Computed values

When a (112̄0)-oriented surface of Ba₂Li₂PSb (P6̄m2) (9.4 Å slab) is calculated with SCAN+rVV10, the electron affinity is 2.0 eV. We ran HSE06 on a neutral Sr-on-Cd antisite in K2SrCd2O4 (C2/m) (27-atom cell) and found that its mean outward shift of the defect site's first shell of neighbours is 0.102 Å and its largest shift of a host atom is 0.231 Å. When IrKCs₂F₆ (Fm3̄m) is calculated with BLYP, the electron effective mass is 1.96 electron masses. We ran r²SCAN on Ni replacing Ga (3-fold site) in iron trigallide (FeGa₃) (P4₂/mnm) (1-in-24 replacement) (remark: doubtful) and found that its net spin moment of the cell is 5 μB and its largest spin moment on one atom is 1.806 μB.